First-principles data

At the r²SCAN level, CaCu₆Ge₂ (space group P4/mmm, No. 123) shows a compression modulus of 104 GPa.